DFT results

Formula	System	Functional	Remark	Result
α-cristobalite SiO$_{2}$(101) surface with 4.9 single silanol groups/nm²	reaction La-O-H* + TiCl4 → La-O-TiCl3* + HCl (next cycle's ligand exchange; following O-H* + LaCp3 → O-La(C5H5)2* + CpH and then O-La(C5H5)2* + H2O → O-La(C5H5)(OH)* + CpH and then O-La(C5H5)(OH)* + H2O → O-La(OH)2* + CpH; the grafted La is bonded to two O and two OH of the surface), 1.63 nm² cell	HSE06-D3(BJ)//r2SCAN+rVV10	r2SCAN+rVV10 missed its lab check on barriers; a lower path may exist; the starting surface has a lower form	E(TS) − E(adsorbed reactants) 0.76 eV; ΔE$_{TS}$ (vs. separated reactants) -1.23 eV; back-reaction barrier from the surface-bound products 0.24 eV; largest energy rise from any state to any later state along the reaction coordinate, including product desorption 0.83 eV
(0001)-oriented α-Al$_{2}$O$_{3}$ with a hydroxylated surface, 15.3 bridge-bonded OH per nm²	reaction O-H* + V(NMe2)4 → O-V(NMe2)3* + HNMe2 (first ligand exchange), 1.37 nm² cell	ωB97M-V//r2SCAN+rVV10	r2SCAN+rVV10 missed its lab check on barriers	surface reaction barrier from the adsorbed reactant, E$_{act}$ 1.21 eV; energy of the transition state above the separated reactants 0.35 eV; reverse barrier height with respect to the products in their adsorbed state 1.72 eV; overall barrier height, largest energy difference between any state and a later, higher one, counting desorption 1.21 eV
monoclinic-phase ZrO$_{2}$(001) hydroxylated to 7.5 bridging OH per nm²	etch step *Zr + *OH + HCl(g) + H2O(g) → *Zr-Cl + H2O(g) + H2O(g) (HCl turning OH into H2O, with H2O as the proton's relay), 1.07 nm² cell	r2SCAN+rVV10	not checked against measurements; no saddle was found	reaction barrier relative to the initial structure of the pathway 0.00 eV
(2×1) Si(100) with one hydrogen atom chemisorbed on each atom of the surface dimers	etch step (*Si)2(*SiH)Si• + NF3(g) → (*Si)2(*SiH)SiF + NF2(g) (the dangling bond taking F from NF3), 1.18 nm² cell	rev-vdW-DF2//r2SCAN+rVV10	r2SCAN+rVV10 missed its lab check on barriers; semilocal DFT tends to lower or remove radicals' barriers	E(TS) − E(adsorbed reactants) 0.02 eV; ΔE$_{TS}$ vs. isolated reactants -0.12 eV; energy barrier for the back reaction from the adsorbed product complex 3.04 eV; overall activation barrier including desorption (largest uphill energy difference from any state to a later one) 0.13 eV
one-layer WSe$_{2}$	etch step O3(g) → O (on 1 Se) + O2 (near the surface, with no covalent bond to it) (O3 breaking its O-O bond), 1.51 nm² cell	RPBE//r2SCAN+rVV10	not checked against measurements; a spin crossing wasn't calculated	forward activation barrier starting from the adsorbed reactant 0.72 eV; ΔE$_{TS}$ (relative to the separated reactants) 0.76 eV; overall barrier (largest rise from any state to a later one) 0.76 eV
a-As$_{2}$Se$_{3}$	reaction As-Se + H2 → As-H + H-Se of one molecule with one As-Se bond, at the bond with the lowest transition state found	rev-vdW-DF2 on r2SCAN+rVV10 geometries	barely checked against measurements; a learned potential made the glass; probably about 0.2 eV too low, to judge by coupled cluster on molecules	E$_{TS}$ − E(lowest state of the molecule beside the bond) 0.76 eV
hydroxylated anatase-phase TiO$_{2}$ (001), terminal OH site density 4.7 per nm²	reaction O-H* + TiCp2Cl2 → O-Ti(C5H5)2Cl* + HCl (first ligand exchange), 1.28 nm² cell	HSE06-D3(BJ)//r2SCAN+rVV10	r2SCAN+rVV10 missed its lab check on barriers; a lower path may exist	surface reaction barrier from the adsorbed reactant, E$_{act}$ 1.26 eV; energy of the transition state above the separated reactants 0.15 eV; E$_{a}$,rev (from an intermediate) 1.48 eV
Cl-terminated Ge(110)	reaction AsH3(g) + Cl* → AsH2* + HCl(g) (exchange with a surface group; the two bonds swap partners) at a surface Ge atom, 1.36 nm² cell	RPBE//r2SCAN+rVV10	not checked against measurements; includes the strain of a crowded layer	surface reaction barrier from the adsorbed reactant, E$_{act}$ 2.78 eV; energy of the transition state above the separated reactants 2.84 eV; reverse barrier height with respect to the products in their adsorbed state 2.83 eV; overall barrier height, largest energy difference between any state and a later, higher one, counting desorption 2.84 eV
hydroxylated hexagonal La2O3(0001), with 10.0 OH per nm²	reaction O-Zr(C5H5)(NMe2)2* + H2O → O-Zr(C5H5)(NMe2)(OH)* + HNMe2 (co-reactant's ligand exchange; following O-H* + ZrCp(NMe2)3 → O-Zr(C5H5)(NMe2)2* + HNMe2; the grafted Zr is bonded to one O and one OH of the surface), 1.20 nm² cell	RPBE//r2SCAN+rVV10	r2SCAN+rVV10 missed its lab check on barriers; the barrier may be largely the molecule's release from another site	surface reaction barrier from the adsorbed reactant, E$_{act}$ 0.40 eV; energy of the transition state above the separated reactants 0.15 eV; reverse barrier height with respect to the products in their adsorbed state 0.62 eV
β-Si3N4(0001) with 6.0 F and 6.0 NH per nm²	ligand transfer F* + SOCl2 → Cl* + SOFCl, which hands Cl to a top Si atom (originally bonded to 3 N and 1 F), 1.50 nm² cell	r2SCAN+rVV10	this method missed its lab check on barriers; a lower path may exist	forward activation barrier starting from the adsorbed reactant 2.77 eV; ΔE$_{TS}$ (relative to the separated reactants) 2.29 eV; energy barrier of the back reaction from the adsorbed products 2.00 eV; maximum energy climb along the path through desorption, from any state to a later one 2.77 eV
otherwise H-covered 4H-SiC(000-1)	reaction SiF4(g) → SiF3* + F* (dissociative adsorption) at two neighbouring top atoms (bare C and bare C), 0.98 nm² cell	r2SCAN+rVV10	this method missed its lab check on barriers; a barrierless path may exist; a lower path may exist; its electronic state is in doubt	surface reaction barrier from the adsorbed reactant, E$_{act}$ 0.54 eV; energy of the transition state above the separated reactants 0.22 eV; E$_{a}$,rev 2.04 eV; overall energy barrier (largest rise from any state to a later one) 0.54 eV
Si0.5Ge0.5(100)-(2×1), with one H on each dimer atom	etch step (*Si)GeF3 + HF(g) → *SiH + GeF4(g) (HF breaking the last Ge-Si back bond; once the site has reacted with 2 HF), at the Ge that starts bonded to F at 1.73, F at 1.75, F at 1.75 and Si at 2.39 Å, whose 2.39 Å bond breaks, 1.22 nm² cell	HSE06-D3(BJ)//r2SCAN+rVV10 with a ωB97M-V cluster correction	r2SCAN+rVV10 missed its lab check on barriers; one random arrangement of the alloy	E(TS) − E(adsorbed reactants) 2.37 eV; ΔE$_{TS}$ vs. isolated reactants 2.01 eV
TiN(111) surface with every next-layer N site occupied by NH	reaction N-H* + BCl3 → N-BCl2* + HCl (first ligand exchange), 0.93 nm² cell	rev-vdW-DF2//r2SCAN+rVV10	r2SCAN+rVV10 missed its lab check on barriers	surface reaction barrier from the adsorbed reactant, E$_{act}$ 0.78 eV; energy of the transition state above the separated reactants -0.05 eV; reverse barrier height with respect to the products in their adsorbed state 1.03 eV; overall barrier height, largest energy difference between any state and a later, higher one, counting desorption 0.78 eV
β2(2×4) GaAs (001) slab with an otherwise bare surface	reaction AsH3(g) + Cl* → AsH2* + HCl(g) (exchange with a surface group; the molecule's H atom bonds to the surface group's Cl atom, and the rest of the molecule stays on the surface) at a surface Ga atom at the trench's edge, a neighbouring As bears H, 2.55 nm² cell	HSE06-D3(BJ)//r2SCAN+rVV10	not checked against measurements	surface reaction barrier from the adsorbed reactant, E$_{act}$ 1.89 eV; energy of the transition state above the separated reactants 0.97 eV; reverse barrier height with respect to the products in their adsorbed state 1.08 eV
β-ZrF$_{4}$(100) bearing one additional ZrF$_{4}$ unit	ligand transfer F* + AlCl(CH3)2 → Cl* + AlF(CH3)2, which hands Cl to the added Zr atom (originally bonded to 6 F; already with 1 Cl in place of as many F), 1.54 nm² cell	ωB97M-V//r2SCAN+rVV10	r2SCAN+rVV10 missed its lab check on barriers; a lower path may exist	forward activation barrier starting from the adsorbed reactant 0.92 eV; ΔE$_{TS}$ (relative to the separated reactants) -0.66 eV; energy barrier of the back reaction from the adsorbed products 0.71 eV
bare (110)-oriented rutile SnO$_{2}$ surface	etch step PF3(g) → F (on 1 Sn) + PF2 (on 1 O and 1 Sn) (PF3 breaking its P-F bond), 1.29 nm² cell	rev-vdW-DF2//r2SCAN+rVV10	not checked against measurements; sensitive to the slab's thickness	E(TS) − E(adsorbed reactants) 0.31 eV; ΔE$_{TS}$ vs. isolated reactants -0.32 eV; E$_{a}$,rev 1.35 eV; overall energy barrier (largest rise from any state to a later one) 0.31 eV
otherwise clean InN(10-10)	reaction Cl* + H* → HCl(g) (recombinative desorption) at two top atoms that face each other across a trough (In-Cl and N-H), 1.61 nm² cell	RPBE//r2SCAN+rVV10	r2SCAN+rVV10 missed its lab check on barriers; no saddle was found	ΔE‡ 2.51 eV
a-InGaZnO$_{4}$	reaction Zn-O + H2 → Zn-H + H-O of one molecule with one Zn-O bond, at one 1.99 Å bond picked for a low product, with the attacked Zn bonded to 4 O, and the leaving O to 1 Ga, 1 Zn and 1 In at angles of 100° and 116° to the bond	rev-vdW-DF2 on r2SCAN+rVV10 geometries	barely checked against measurements; a learned potential made the glass; other bonds change too; probably about 0.2 eV too low, to judge by coupled cluster on molecules; the search is unsure in glasses with a metal; reducing the cations instead may be far more favourable	E$_{TS}$ − E(lowest state of the molecule beside the bond) 0.44 eV
unpassivated Ni(111) surface	reaction Ti(NMe2)4 → Ti(NMe2)3* + NMe2* (dissociative adsorption), 0.83 nm² cell	RPBE//r2SCAN+rVV10	r2SCAN+rVV10 missed its lab check on barriers; crowded by its periodic images	surface reaction barrier from the adsorbed reactant, E$_{act}$ 0.43 eV; energy of the transition state above the separated reactants 1.82 eV; E$_{a}$,rev 0.36 eV; overall energy barrier (largest rise from any state to a later one) 1.82 eV
fluorinated β-Ga$_{2}$O$_{3}$(010), θ(F) = 11.6 nm⁻²	ligand transfer F* + TiBr4 → Br* + TiFBr3, which hands Br to a top Ga atom (originally bonded to 3 F and 2 O), 1.37 nm² cell	HSE06-D3(BJ)//r2SCAN+rVV10	r2SCAN+rVV10 missed its lab check on barriers; a higher saddle may lie on the way; the surface is metastable, as it has a lower form	forward activation barrier starting from the adsorbed reactant 0.45 eV; ΔE$_{TS}$ (relative to the separated reactants) -1.17 eV; energy barrier of the back reaction from the adsorbed products 0.31 eV
a-Na$_{2}$Si$_{2}$O$_{5}$	reaction Si-O + HF → Si-F + H-O of one molecule with one Si-O bond, at one 1.61 Å bond picked as typical, with the attacked Si bonded to 4 O, and the leaving O to 2 Si at an angle of 162° to the bond	rev-vdW-DF2 on r2SCAN+rVV10 geometries	barely checked against measurements; a learned potential made the glass; other bonds change too; probably about 0.2 eV too low, to judge by coupled cluster on molecules; the search is unsure in glasses with a metal; includes the molecule's move from another atom, where it may react more easily; leaves out any barrier to the bond's final parting; a higher saddle may lie on the way	E$_{TS}$ − E(lowest state of the molecule beside the bond) 0.90 eV
LiF (100)	ligand transfer F* + AlCl2(CH3) → Cl* + AlFCl(CH3), which hands Cl to a top Li atom (originally bonded to 5 F), 1.18 nm² cell	HSE06-D3(BJ)//r2SCAN+rVV10	r2SCAN+rVV10 missed its lab check on barriers; a higher saddle may lie on the way; a lower path may exist	forward activation barrier starting from the adsorbed reactant 0.92 eV; ΔE$_{TS}$ (relative to the separated reactants) -0.98 eV; energy barrier of the back reaction from the adsorbed products 0.93 eV; maximum energy climb along the path through desorption, from any state to a later one 1.83 eV
amorphous H$_{12}$Si$_{108}$ (a-Si:H, 10 at.% H)	reaction Si-H + NH3 → Si-NH2 + H2 of one molecule with one Si-H bond, at one 1.5 Å bond picked as typical, with the attacked Si bonded to H at 1.50, Si at 2.35, Si at 2.36 and Si at 2.36 Å, and the leaving H to 1 Si	PBE0-D3(BJ) on r2SCAN+rVV10 geometries	barely checked against measurements; a learned potential made the glass; probably about 0.2 eV too low, to judge by coupled cluster on molecules; the highest of 2 saddles	E$_{TS}$ − E(lowest state of the molecule beside the bond) 0.39 eV